Relaxed structures from a DFT study of interstitial O near the interface of amorphous HfO2 on amorphous SiO2

They can include metastable forms and reference structures, such as a clean host or a free molecule. Learned potentials proposed many of the starting structures, and made any amorphous part.

A periodic cell (Hf40O151Si35, charge -2), relaxed in r2SCAN:
226
Lattice="11 0 0 0 11 0 0 0 24.3671" pbc="T T T"
O 7.048 3.638 0.002
Si 7.993 2.302 0.119
Hf 8.069 7.301 0.126
Hf 3.364 10.747 0.164
O 1.294 3.177 0.535
O 0.827 8.698 0.579
O 7.014 1.174 0.793
Hf 4.336 7.568 0.886
O 9.338 2.729 0.96
Hf 10.619 4.546 1.088
O 1.689 0.221 1.167
O 6.264 7.939 1.178
O 8.784 5.71 1.315
O 9.038 8.641 1.39
Hf 7.26 10.063 1.444
Hf 10.837 10.409 1.4
O 3.976 0.872 1.826
O 3.532 9.261 1.833
O 8.977 0.1 1.946
Hf 2.186 2.03 2.116
O 0.617 5.832 2.259
O 3.397 6.674 2.423
O 4.073 3.327 2.461
O 0.142 1.262 2.681
Hf 5.628 1.951 2.676
O 7.41 2.899 2.787
O 5.871 10.826 2.921
O 0.191 9.111 2.998
Hf 9.28 1.841 3.068
O 9.852 4.033 3.095
Hf 7.918 4.864 3.058
Hf 1.602 7.588 3.212
O 7.539 9.105 3.262
Hf 9.329 8.233 3.408
O 1.449 3.373 3.45
O 5.947 5.325 3.494
Hf 3.745 10.419 3.474
Hf 3.928 5.041 3.63
O 2.529 0.952 3.918
O 8.32 6.589 4.101
Hf 0.327 4.956 4.324
O 8.254 0.552 4.353
O 10.882 7.092 4.442
O 2.776 8.737 4.392
O 2.111 5.96 4.527
O 5.426 1.863 4.612
Hf 6.729 9.992 4.85
O 10.142 2.284 5.117
O 7.949 4.286 5.083
O 4.757 10.145 5.146
Hf 1.308 2.029 5.152
O 3.572 3.8 5.194
O 9.258 9.036 5.331
O 4.379 6.313 5.391
O 6.149 8.081 5.413
Hf 6.512 5.986 5.499
O 0.409 0.157 5.718
O 1.199 3.95 5.886
Hf 9.323 0.294 6.02
O 10.182 5.328 6.054
Hf 4.174 8.332 6.067
O 5.768 4.389 6.346
Hf 9.823 7.281 6.312
Hf 4.794 2.624 6.362
Hf 9.134 3.582 6.502
Hf 2.762 5.189 6.587
O 2.559 1.768 6.716
O 7.431 10.526 6.676
O 7.932 6.626 6.977
O 8.457 1.773 7.072
O 2.889 9.842 7.082
O 0.474 8.037 7.193
Hf 0.937 10.041 7.246
O 5.033 0.685 7.354
O 3.149 7.068 7.444
O 5.107 8.789 7.849
O 9.907 10.38 7.798
O 3.536 3.811 7.988
O 6.168 2.719 8.075
O 0.055 2.985 8.061
O 1.273 5.517 8.06
Hf 6.922 0.81 8.159
O 8.829 4.309 8.358
Hf 1.925 2.291 8.558
O 5.591 5.834 8.623
O 1.133 0.385 8.746
Hf 4.023 10.532 8.684
Hf 7.69 6.029 8.936
Hf 1.759 7.363 8.961
Hf 10.77 4.649 9.189
O 9.679 6.573 9.168
Hf 5.202 3.93 9.371
Hf 4.854 7.572 9.412
O 3.147 8.83 9.527
O 3.51 1.427 9.552
O 6.045 10.489 9.558
O 8.447 1.03 9.676
O 0.415 8.897 9.677
O 6.944 7.704 9.826
Hf 10.216 10.761 9.765
O 3.307 6.341 10.112
O 7.032 4.561 10.234
O 1.39 3.591 10.307
O 5.959 2.266 10.533
O 0.804 6.187 10.517
Hf 7.959 2.792 10.667
O 9.059 9.344 10.73
O 9.806 3.72 10.862
Hf 10.296 7.634 10.878
O 3.957 3.865 11.044
Hf 7.032 9.449 10.979
O 10.878 0.973 11.131
O 5.08 8.5 11.36
Hf 2.478 5.184 11.513
O 3.898 10.798 11.534
Hf 4.225 1.794 11.559
Hf 0.253 2.713 11.868
O 8.854 6.614 11.885
O 7.16 10.931 12.243
Si 4.17 9.452 12.333
O 2.339 2.046 12.443
O 7.926 2.394 12.569
O 0.308 7.799 12.569
O 0.947 4.455 12.981
O 7.181 8.217 13.001
O 2.873 8.78 13.039
O 3.399 5.987 13.106
Si 6.947 1.236 13.173
O 5.405 1.712 13.161
Si 8.3 7.044 13.307
O 5.162 9.766 13.614
O 0.249 2.088 13.81
O 1.587 10.87 13.807
Si 1.723 1.457 13.852
Si 10.985 7.573 14.119
O 7.615 5.852 14.159
Si 6.155 8.676 14.229
O 9.58 4.179 14.287
O 9.379 7.77 14.282
Si 2.107 9.452 14.31
Si 0.176 4.572 14.44
Si 4.259 6.089 14.448
O 5.335 7.326 14.546
O 7.447 0.889 14.678
O 4.979 4.636 14.653
O 0.349 6.147 14.746
O 0.864 8.647 14.933
O 2.727 1.895 15.023
Si 8.333 4.778 15.141
O 7.128 9.336 15.355
O 3.156 9.625 15.513
O 7.166 3.816 15.759
O 0.675 3.893 15.824
O 3.418 6.322 15.839
Si 7.769 10.794 15.787
Si 5.55 3.899 15.98
O 9.353 10.868 16.185
O 4.928 2.428 16.281
O 9.059 5.495 16.394
Si 3.39 1.968 16.486
O 0.393 1.43 16.871
Si 3.39 10.011 17.041
Si 0.912 2.974 17.117
O 7.089 0.188 17.195
O 3.166 0.585 17.277
O 5.019 4.78 17.26
Si 4.142 6.155 17.282
O 4.936 9.813 17.337
Si 10.074 0.644 17.423
O 2.515 3.019 17.36
O 5.249 7.292 17.589
Si 8.934 5.726 17.972
O 2.516 9.061 17.996
O 9.187 1.815 18.144
Si 6.186 10.306 18.174
O 7.618 6.545 18.266
O 3.024 6.416 18.43
O 0.176 3.478 18.476
O 10.214 6.554 18.489
O 10.4 10.579 18.604
O 8.725 4.329 18.741
Si 6.403 7.44 18.704
O 6.916 8.967 18.709
Si 9.693 3.084 19.024
Si 2.621 7.865 19.083
O 5.844 0.21 19.456
O 1.19 7.719 19.748
Si 10.668 7.248 19.873
Si 9.843 10.195 20.087
O 5.902 6.96 20.165
O 3.698 8.337 20.209
O 9.801 8.582 20.199
O 8.351 10.769 20.312
Si 6.931 0.474 20.621
O 9.634 2.794 20.621
O 7.132 2.062 20.729
O 10.518 6.154 21.057
Si 4.718 7.48 21.145
O 10.818 10.865 21.188
Si 8.31 2.796 21.568
O 3.864 6.24 21.714
O 7.793 4.278 21.928
O 6.306 10.896 21.978
O 5.419 8.429 22.263
Si 0.394 0.281 22.64
O 0.955 1.82 22.579
O 5.202 4.198 22.613
Si 10.702 6.522 22.637
O 1.051 7.472 22.62
O 2.595 4.05 22.736
Si 3.863 5.083 22.871
O 1.696 10.227 22.903
O 8.508 1.975 22.955
Si 6.169 9.671 22.997
Si 6.695 4.595 23.096
O 9.446 7.373 23.114
Si 2.014 2.709 23.46
O 6.788 6.127 23.497
O 10.849 5.246 23.619
Si 1.594 8.652 23.554
O 7.553 9.293 23.733
O 3.2 8.588 23.813
O 3.195 1.675 23.852
O 10.421 10.983 23.859
O 3.936 5.86 24.273
O 5.322 10.196 24.286

A periodic cell (Hf40O151Si35), relaxed in r2SCAN:
226
Lattice="11 0 0 0 11 0 0 0 24.3671" pbc="T T T"
Hf 8.061 7.655 0.03
Si 8.059 2.482 0.228
O 7.323 3.96 0.211
Hf 3.393 10.604 0.327
O 1.341 3.227 0.432
O 6.962 1.434 0.852
O 6.29 8.355 1.03
O 1.091 8.583 0.963
O 9.421 2.745 1.108
Hf 4.537 7.321 1.068
Hf 10.82 4.38 1.212
O 9.051 9.039 1.265
O 1.71 0.259 1.438
Hf 7.192 10.273 1.388
Hf 10.753 10.543 1.6
O 8.544 6.554 1.743
O 4.065 0.906 1.884
O 3.804 9.301 1.907
O 8.87 0.34 1.988
Hf 2.42 2.17 1.957
O 0.615 5.878 2.242
O 5.667 5.888 2.206
O 4.065 3.404 2.536
O 3.275 6.762 2.536
Hf 5.627 2.009 2.749
O 7.312 3.114 2.907
Hf 7.494 5.197 2.921
O 5.884 10.912 2.967
O 10.936 1.112 3.1
O 1.074 3.361 3.104
O 9.57 4.322 3.065
Hf 1.442 7.658 3.099
Hf 9.122 8.103 3.141
O 10.943 9.144 3.068
Hf 9.098 2.019 3.179
O 7.427 9.11 3.172
Hf 3.679 10.497 3.491
Hf 4.201 5.229 3.623
O 2.548 1.165 3.871
Hf 0.174 4.997 4.246
O 10.669 7.062 4.268
O 8.057 0.667 4.375
O 6.09 4.852 4.42
O 8.046 6.552 4.391
O 2.621 8.857 4.369
O 1.964 6.002 4.592
O 5.295 1.794 4.658
Hf 6.66 10.038 4.802
Hf 0.999 1.9 4.881
O 9.89 2.414 5.146
O 9.03 9.096 5.196
O 4.65 10.219 5.192
O 3.686 3.921 5.259
O 4.358 6.384 5.431
O 6.028 8.18 5.441
O 0.188 0.168 5.706
O 1.111 3.831 5.67
Hf 6.469 6.221 5.864
Hf 9.104 0.312 6.043
O 10.031 5.306 5.999
Hf 9.698 7.405 6.104
Hf 4.008 8.408 6.052
Hf 4.318 2.264 6.294
Hf 2.588 5.203 6.444
O 2.319 1.641 6.576
O 7.211 10.646 6.68
Hf 9.32 3.55 6.845
O 7.629 4.693 6.783
O 0.366 8.043 7.038
O 8.002 7.118 7.116
O 8.34 1.827 7.152
O 3.015 7.038 7.326
O 2.7 9.738 7.341
Hf 0.742 10.069 7.256
O 4.807 0.597 7.527
O 5.832 2.872 7.568
O 9.708 10.289 7.743
O 3.346 3.679 7.889
O 4.987 8.709 7.85
O 0.009 3.098 8.024
O 1.177 5.477 8.015
O 5.673 5.823 8.019
Hf 6.717 0.963 8.213
Hf 1.828 2.23 8.487
O 0.775 0.496 8.685
Hf 1.613 7.386 8.73
O 8.918 4.105 8.821
Hf 7.785 5.894 8.751
Hf 3.982 10.271 8.935
Hf 5.026 4.008 9.227
O 9.746 6.436 9.303
Hf 4.901 7.322 9.313
Hf 10.858 4.646 9.425
O 3.28 1.212 9.49
O 0.397 8.922 9.5
O 6.074 10.378 9.52
O 8.411 1.137 9.627
O 3.145 8.427 9.628
Hf 10.018 10.805 9.73
O 6.931 7.461 9.766
O 3.772 5.744 9.914
O 5.919 2.161 10.009
O 6.793 4.597 10.097
O 1.415 3.473 10.307
Hf 8.006 2.95 10.533
O 1.059 6.23 10.504
O 9.044 9.217 10.614
Hf 10.398 7.667 10.884
Hf 7.037 9.247 10.918
O 3.989 3.595 11.021
O 9.896 3.632 11.06
O 10.806 0.798 11.191
O 5.115 8.28 11.279
O 3.899 10.528 11.255
Hf 4.242 1.613 11.372
Hf 2.599 5.019 11.472
Hf 0.323 2.497 11.945
O 9.085 6.576 11.969
O 7.31 10.83 12.034
Si 4.212 9.267 12.221
O 2.426 1.82 12.36
O 7.831 2.397 12.384
O 0.388 7.991 12.541
O 5.449 1.484 12.903
O 7.303 8.145 12.929
Si 7.028 1.114 12.967
O 1.068 4.288 12.977
O 3.502 5.866 13.002
O 2.999 8.649 13.091
Si 8.467 7.046 13.357
O 5.272 9.701 13.406
O 0.396 1.824 13.827
Si 1.943 1.398 13.885
Si 0.117 7.653 14.09
Si 6.222 8.607 14.113
O 2.144 10.841 14.094
O 7.769 5.887 14.237
O 9.672 4.146 14.287
O 9.515 7.847 14.31
Si 0.268 4.571 14.407
Si 4.34 6.015 14.369
O 5.392 7.265 14.383
O 7.583 0.79 14.454
Si 2.417 9.32 14.465
O 5.084 4.591 14.623
O 0.459 6.159 14.568
O 2.857 2.211 14.919
O 1.047 8.638 14.963
Si 8.449 4.756 15.187
O 7.15 9.269 15.255
O 3.482 6.304 15.733
O 3.481 9.269 15.689
Si 7.67 10.779 15.687
O 7.248 3.819 15.785
O 0.739 3.902 15.801
Si 5.63 3.941 16.012
Si 3.405 2.032 16.429
O 4.95 2.51 16.375
O 9.131 10.881 16.403
O 9.201 5.421 16.455
O 6.596 0.221 16.792
O 3.103 0.528 16.908
O 0.247 1.462 16.882
Si 0.865 2.973 17.114
O 5.121 4.915 17.228
Si 4.218 6.277 17.189
Si 3.364 9.966 17.153
O 2.462 2.924 17.405
O 5.306 7.462 17.414
Si 9.983 0.668 17.547
Si 8.927 5.738 18.01
O 2.315 9.111 18.039
O 4.679 9.933 18.043
O 7.641 6.653 18.126
Si 6.166 10.472 18.138
O 9.121 1.823 18.328
O 3.1 6.532 18.335
O 0.105 3.541 18.436
Si 6.465 7.627 18.54
O 7.041 9.148 18.49
O 10.195 6.503 18.628
O 10.425 10.624 18.713
O 8.638 4.365 18.811
Si 9.665 3.157 19.093
Si 2.58 7.892 19.09
O 6.26 0.563 19.286
O 1.211 7.598 19.835
O 5.948 7.211 20.019
Si 10.675 7.207 19.99
Si 9.939 10.18 20.206
O 3.624 8.344 20.251
O 9.829 8.566 20.267
Si 7.116 0.655 20.625
O 8.514 10.853 20.55
O 9.746 2.974 20.717
O 7.286 2.232 20.855
Si 4.773 7.565 21.086
O 10.563 6.152 21.224
O 0.001 10.699 21.317
Si 8.436 2.988 21.683
O 4.109 6.217 21.698
O 6.217 0.03 21.793
O 7.917 4.471 22.067
O 5.428 8.556 22.204
O 1.167 1.679 22.571
O 2.761 3.975 22.651
Si 0.529 0.17 22.763
O 5.367 4.216 22.807
Si 10.723 6.503 22.801
Si 3.982 5.08 22.868
O 1.154 7.307 22.941
Si 6.117 9.864 22.874
O 8.592 2.167 23.086
Si 6.821 4.774 23.235
O 9.567 7.526 23.183
O 1.769 10.078 23.189
Si 2.131 2.684 23.414
O 6.789 6.323 23.599
O 7.543 9.56 23.594
O 10.644 5.231 23.815
Si 1.744 8.478 23.854
O 10.538 0.035 23.996
O 3.354 8.473 24.015
O 5.305 10.505 24.132
O 3.199 1.736 24.167
O 3.862 5.819 24.282

A periodic cell (Hf40O151Si35, charge +2), relaxed in r2SCAN:
226
Lattice="11 0 0 0 11 0 0 0 24.3671" pbc="T T T"
Hf 8.025 7.368 0.019
O 7.037 3.646 0.135
Si 8.019 2.319 0.162
Hf 3.24 10.662 0.229
O 0.752 8.596 0.461
O 1.184 3.233 0.559
O 7.052 1.19 0.91
Hf 4.309 7.49 0.926
O 9.329 2.764 1.056
Hf 10.615 4.62 1.075
O 8.741 5.752 1.228
O 6.224 7.964 1.238
Hf 10.781 10.192 1.277
O 1.571 0.157 1.401
O 9.002 8.608 1.429
Hf 7.284 10.003 1.512
O 3.893 0.821 1.893
O 3.384 9.168 1.867
O 9.079 0.093 1.977
Hf 2.179 2.096 2.054
O 0.569 5.89 2.315
Hf 5.653 1.885 2.511
O 4.152 3.284 2.454
O 3.43 6.591 2.531
Hf 7.815 4.92 2.804
O 5.759 10.653 2.845
O 7.388 2.946 2.936
O 0.248 1.546 3.013
O 0.184 8.992 2.978
Hf 9.246 1.858 3.093
O 9.72 4.155 3.17
Hf 1.641 7.537 3.281
O 1.633 3.558 3.418
O 7.588 9.154 3.375
Hf 3.681 10.386 3.441
Hf 9.328 8.187 3.49
O 5.937 5.248 3.643
Hf 3.889 4.899 3.723
O 8.17 6.48 4.077
O 2.715 1.069 4.152
O 8.183 0.551 4.33
Hf 0.251 4.998 4.34
O 5.533 1.587 4.437
O 10.876 7.064 4.547
O 2.776 8.742 4.472
O 2.124 5.921 4.649
Hf 6.602 10.198 4.812
Hf 1.033 2.002 4.98
O 9.948 2.31 5.161
O 5.972 8.228 5.309
O 4.571 10.381 5.279
O 3.706 3.626 5.36
O 9.252 8.957 5.402
Hf 6.514 6.281 5.485
O 4.471 6.136 5.574
O 0.237 0.14 5.658
Hf 4.114 1.643 5.828
O 1.046 3.866 5.869
O 9.914 5.301 5.982
Hf 9.173 0.286 6.072
O 7.452 4.311 6.121
Hf 4.058 8.41 6.174
O 6.263 3.535 6.472
Hf 9.877 7.316 6.459
Hf 2.725 5.113 6.636
O 2.213 1.618 6.7
O 7.229 10.688 6.67
Hf 9.452 3.515 6.843
O 7.925 6.87 6.963
O 8.425 1.824 7.149
O 0.569 8.174 7.152
O 2.825 9.868 7.308
Hf 0.857 10.228 7.308
O 3.159 7.036 7.446
O 4.886 0.882 7.519
O 9.795 10.364 7.79
O 6.288 3.194 7.864
O 5.076 8.846 7.869
O 1.183 5.576 7.973
O 3.386 3.807 8.09
Hf 6.804 1.052 8.238
O 10.982 3.125 8.15
O 5.726 5.878 8.225
Hf 1.884 2.349 8.622
O 8.848 4.338 8.638
O 0.843 0.584 8.785
Hf 1.677 7.477 8.813
Hf 7.724 6.118 8.886
O 9.8 6.698 9.018
Hf 4.048 10.44 8.964
Hf 4.897 7.473 9.348
Hf 5.023 4.212 9.398
Hf 10.819 4.781 9.382
O 6.1 10.552 9.537
O 3.318 1.326 9.555
O 3.171 8.632 9.613
O 0.453 9.03 9.591
O 8.415 1.259 9.656
O 6.95 7.724 9.749
Hf 10.06 10.946 9.776
O 5.906 2.344 10.038
O 3.719 5.948 10.032
O 1.38 3.626 10.346
O 6.849 4.785 10.271
O 0.986 6.313 10.468
Hf 7.953 3.077 10.59
O 9.052 9.386 10.664
Hf 10.373 7.789 10.838
O 9.838 3.825 10.99
Hf 7.043 9.431 10.999
O 10.767 0.994 11.231
O 3.963 3.765 11.151
O 5.112 8.413 11.267
O 3.954 10.67 11.273
Hf 4.19 1.758 11.457
Hf 2.559 5.176 11.584
O 8.908 6.68 11.707
Hf 0.253 2.701 11.98
O 7.303 10.977 12.139
Si 4.184 9.375 12.22
O 2.348 1.942 12.362
O 7.831 2.526 12.435
O 0.343 7.832 12.519
O 5.43 1.637 12.948
O 7.24 8.223 12.905
O 1.065 4.433 13.043
O 2.887 8.775 12.962
Si 7.004 1.268 13.062
O 3.48 6.013 13.1
Si 8.35 7.016 13.173
O 5.221 9.76 13.433
Si 1.852 1.489 13.881
O 0.335 2.012 13.851
O 7.683 5.777 13.953
O 1.955 10.918 13.996
Si 0.024 7.614 14.084
Si 6.209 8.698 14.144
O 9.409 7.725 14.178
O 9.697 4.223 14.333
Si 2.243 9.396 14.34
Si 0.285 4.629 14.52
Si 4.362 6.091 14.452
O 5.428 7.337 14.462
O 7.484 0.961 14.57
O 5.069 4.636 14.626
O 0.463 6.215 14.731
O 2.837 2.196 14.918
O 0.867 8.743 14.852
Si 8.373 4.821 15.084
O 7.145 9.415 15.243
O 3.318 9.282 15.528
O 7.25 3.812 15.691
Si 7.756 10.878 15.72
O 3.554 6.336 15.846
O 0.749 3.945 15.906
Si 5.641 3.894 15.962
O 5.021 2.42 16.242
O 9.317 10.928 16.174
O 8.921 5.699 16.327
Si 3.469 1.993 16.394
O 0.405 1.437 16.847
O 3.188 0.502 16.914
Si 3.426 9.922 17.003
O 6.969 0.264 17.068
Si 0.986 2.947 17.162
O 5.117 4.76 17.248
Si 4.319 6.182 17.278
Si 10.099 0.639 17.415
O 2.59 2.923 17.391
O 5.517 7.246 17.498
O 4.909 9.749 17.523
Si 8.985 5.745 17.933
O 2.479 9.106 18.021
Si 6.238 10.335 18.146
O 9.234 1.761 18.23
O 3.239 6.512 18.438
O 10.342 6.485 18.394
O 0.267 3.411 18.543
O 8.81 4.279 18.569
O 7.798 6.564 18.578
O 7.089 9.031 18.592
O 10.428 10.526 18.554
Si 6.55 7.51 18.71
Si 9.751 3.075 19.03
Si 2.664 7.899 19.09
O 5.957 0.219 19.455
O 1.248 7.606 19.735
Si 10.714 7.189 19.794
Si 9.899 10.145 20.04
O 9.865 8.533 20.146
O 5.91 7.151 20.156
O 3.64 8.398 20.305
O 8.438 10.751 20.387
Si 7.014 0.469 20.635
O 9.645 2.895 20.655
O 7.184 2.06 20.782
O 10.485 6.111 21.005
O 10.915 10.801 21.14
Si 4.715 7.537 21.159
Si 8.333 2.831 21.599
O 3.948 6.231 21.743
O 7.78 4.286 22.037
O 6.338 10.917 21.992
O 5.395 8.441 22.349
O 1.047 7.452 22.516
Si 0.413 0.261 22.588
O 0.96 1.807 22.581
Si 10.679 6.523 22.555
O 5.179 4.137 22.723
O 2.58 4.035 22.765
Si 3.857 5.072 22.883
O 8.535 2.018 23.02
Si 6.095 9.736 23.021
O 1.732 10.227 22.956
O 9.428 7.389 23.061
Si 6.661 4.573 23.177
Si 1.937 2.739 23.49
Si 1.597 8.589 23.475
O 10.835 5.302 23.629
O 6.714 6.108 23.6
O 7.475 9.352 23.813
O 10.435 10.954 23.814
O 3.174 8.528 23.857
O 3.013 1.716 24.157
O 3.878 5.824 24.313
O 5.201 10.297 24.272

A periodic cell (Hf40O151Si35, charge +1, net moment 1 μB), relaxed in r2SCAN:
226
Lattice="11 0 0 0 11 0 0 0 24.3671" pbc="T T T"
O 7.027 3.713 0.118
Hf 8.055 7.388 0.052
Si 7.963 2.357 0.169
Hf 3.328 10.761 0.156
O 1.246 3.236 0.523
O 0.771 8.74 0.511
O 6.99 1.239 0.898
Hf 4.326 7.579 0.892
O 9.303 2.789 1.03
Hf 10.636 4.586 1.04
O 1.677 0.242 1.238
O 8.783 5.746 1.221
O 6.245 8.001 1.241
Hf 10.837 10.42 1.347
O 8.985 8.665 1.413
Hf 7.234 10.058 1.476
O 3.967 0.89 1.82
O 3.417 9.227 1.847
O 9 0.121 1.952
Hf 2.216 2.091 2.048
O 0.623 5.844 2.26
O 4.12 3.349 2.533
O 3.423 6.67 2.481
Hf 5.617 1.938 2.661
O 0.173 1.354 2.804
Hf 7.876 4.915 2.822
O 7.364 2.959 2.885
O 5.781 10.8 2.89
O 0.201 9.121 2.964
Hf 9.248 1.853 3.066
O 9.758 4.117 3.145
Hf 1.616 7.613 3.211
O 1.493 3.434 3.436
Hf 9.334 8.317 3.413
O 7.552 9.231 3.36
Hf 3.672 10.417 3.446
O 5.984 5.386 3.506
Hf 3.969 5.066 3.696
O 2.569 1.01 3.895
O 8.245 6.61 3.978
O 8.182 0.615 4.348
Hf 0.301 4.984 4.255
O 10.881 7.106 4.412
O 2.72 8.733 4.448
O 5.432 1.699 4.643
O 2.134 5.923 4.612
Hf 6.594 10.276 4.823
Hf 1.16 1.924 4.987
O 10.07 2.196 5.085
O 7.917 4.11 5.196
O 4.587 10.242 5.189
O 3.754 3.864 5.348
Hf 6.597 6.464 5.288
O 4.547 6.344 5.444
O 6.103 8.345 5.394
O 9.31 9.035 5.355
O 0.35 0.103 5.695
O 0.992 3.827 5.88
O 10.015 5.328 5.895
Hf 9.246 0.301 6.049
O 7.013 4.475 6.109
Hf 4.097 8.402 6.14
Hf 4.447 2.175 6.328
Hf 9.884 7.321 6.303
O 2.427 1.686 6.645
Hf 2.641 5.149 6.614
Hf 9.692 3.468 6.735
O 7.332 10.682 6.675
O 7.953 6.809 6.902
O 8.502 1.866 7.118
O 0.515 8.017 7.194
O 2.848 9.77 7.283
Hf 0.891 10.047 7.277
O 3.069 7.001 7.372
O 4.938 0.536 7.489
O 5.895 2.809 7.634
O 9.846 10.335 7.773
O 5.087 8.674 7.905
O 3.403 3.73 7.976
O 1.163 5.47 8.043
Hf 6.847 0.971 8.204
O 0.026 2.982 8.17
O 5.648 5.74 8.343
O 8.942 4.357 8.377
Hf 1.902 2.252 8.602
O 0.986 0.434 8.736
Hf 7.722 6.007 8.809
Hf 1.741 7.348 8.938
Hf 4.092 10.367 8.935
Hf 5.162 3.915 9.223
O 9.695 6.566 9.233
Hf 10.78 4.713 9.388
Hf 4.887 7.381 9.409
O 3.432 1.329 9.511
O 6.15 10.425 9.535
O 8.47 1.108 9.632
O 3.183 8.617 9.62
O 0.447 8.903 9.618
Hf 10.147 10.798 9.746
O 6.953 7.563 9.818
O 3.389 6.083 9.973
O 5.997 2.155 10.123
O 6.988 4.524 10.103
O 1.398 3.541 10.335
O 0.878 6.202 10.559
Hf 7.98 2.827 10.662
O 9.06 9.319 10.673
O 9.816 3.696 10.939
Hf 10.334 7.688 10.913
O 4.033 3.744 10.977
Hf 7.061 9.348 10.991
O 10.839 0.936 11.15
O 5.122 8.366 11.311
O 3.964 10.649 11.286
Hf 4.219 1.726 11.443
Hf 2.547 5.08 11.51
O 8.944 6.644 11.943
Hf 0.271 2.633 11.951
O 7.253 10.912 12.149
Si 4.195 9.356 12.232
O 2.386 1.956 12.358
O 7.847 2.42 12.533
O 0.328 7.93 12.574
O 5.405 1.614 12.983
O 1.018 4.38 13.006
O 3.482 5.909 13.038
O 7.245 8.231 13.014
O 2.916 8.722 12.984
Si 6.959 1.176 13.105
Si 8.373 7.071 13.367
O 5.201 9.758 13.469
O 0.342 1.91 13.811
Si 1.881 1.467 13.867
O 2.052 10.899 13.982
Si 0.041 7.659 14.13
O 7.693 5.871 14.202
Si 6.152 8.677 14.198
O 9.654 4.182 14.265
O 9.438 7.828 14.334
Si 4.319 6.04 14.408
O 5.349 7.312 14.446
Si 2.307 9.375 14.358
Si 0.239 4.62 14.46
O 7.405 0.871 14.618
O 5.069 4.612 14.628
O 0.43 6.201 14.673
O 2.817 2.225 14.914
O 0.949 8.725 14.922
Si 8.402 4.758 15.153
O 7.042 9.363 15.364
O 3.389 9.292 15.549
O 7.229 3.8 15.761
O 0.714 3.927 15.837
O 3.456 6.281 15.776
Si 7.681 10.829 15.797
Si 5.612 3.909 15.993
O 9.245 10.919 16.239
O 4.963 2.45 16.309
Si 3.405 2.021 16.407
O 9.153 5.439 16.407
O 3.078 0.525 16.888
O 0.318 1.471 16.861
Si 3.369 9.955 17.019
O 6.912 0.28 17.135
Si 0.906 2.984 17.135
O 5.076 4.828 17.24
Si 4.187 6.199 17.229
O 2.509 2.948 17.392
Si 10.016 0.689 17.452
O 5.285 7.362 17.484
O 4.802 9.865 17.663
Si 8.947 5.747 17.968
O 2.389 9.102 17.972
O 9.155 1.849 18.229
O 7.623 6.583 18.169
Si 6.172 10.381 18.232
O 3.067 6.481 18.368
O 0.17 3.506 18.489
O 10.212 6.6 18.473
Si 6.437 7.52 18.609
O 6.993 9.041 18.623
O 10.361 10.604 18.61
O 8.727 4.385 18.8
Si 2.602 7.901 19.044
Si 9.694 3.134 19.07
O 5.918 0.274 19.534
O 1.206 7.682 19.762
Si 10.672 7.269 19.858
O 5.92 7.074 20.084
Si 9.854 10.217 20.101
O 3.671 8.381 20.182
O 9.826 8.606 20.226
O 8.385 10.801 20.432
Si 6.981 0.55 20.696
O 9.659 2.878 20.687
O 7.169 2.141 20.788
O 10.499 6.165 21.042
Si 4.735 7.549 21.08
O 10.874 10.884 21.173
Si 8.335 2.877 21.623
O 3.942 6.286 21.706
O 7.815 4.348 22.043
O 6.316 0.017 22.064
O 5.421 8.509 22.222
Si 0.421 0.338 22.608
O 0.983 1.874 22.55
Si 10.714 6.556 22.597
O 1.064 7.502 22.583
O 2.598 4.107 22.731
O 5.199 4.214 22.68
Si 3.872 5.139 22.859
O 1.728 10.288 22.922
O 8.491 2.044 23.026
Si 6.137 9.739 22.996
O 9.462 7.409 23.103
Si 6.675 4.642 23.166
Si 1.998 2.781 23.445
Si 1.593 8.682 23.514
O 10.871 5.296 23.611
O 6.721 6.18 23.574
O 10.452 0.07 23.847
O 3.191 8.613 23.823
O 7.519 9.344 23.755
O 3.133 1.757 23.988
O 3.896 5.901 24.28
O 5.285 10.221 24.313
